First-principles data

1. δ-Ni2Al3, point defect V_Al[0] (11-fold site), supercell size: 30 atoms: SCAN density of states N(E) averaged over approximately EF ± 0.4 eV 0.357 states/eV per atom
2. rhombohedral Ni3CoSi4 (R3): r²SCAN density of states N(E) averaged over approximately EF ± 0.4 eV 0.278 states/eV per atom
3. tetragonal VTa2 (I4/mmm): GGA-PBEsol density of states N(E) averaged over approximately EF ± 0.4 eV 1.391 states/eV per atom
4. trigonal Pt2SSe3 (P3m1): GFN1-xTB (tight binding) density of states N(E) averaged over approximately EF ± 0.4 eV 0.315 states/eV per atom
5. hexagonal Nb3ZrB8 (P6/mmm): revTPSS density of states N(E) averaged over approximately EF ± 0.4 eV 0.301 states/eV per atom
6. hexagonal Pb2Mg (P-6m2), point defect Sb_Pb (next to 6 Mg and 6 Pb), 1/16 substitution: r²SCAN (remark: doubtful) density of states N(E) averaged over approximately EF ± 0.4 eV 0.414 states/eV per atom
7. covellite CuS (P63/mmc): r²SCAN density of states N(E) averaged over approximately EF ± 0.4 eV 0.320 states/eV per atom
8. trigonal Ga3P2Sb (P3m1): GGA-PBE density of states N(E) averaged over approximately EF ± 0.4 eV 0.055 states/eV per atom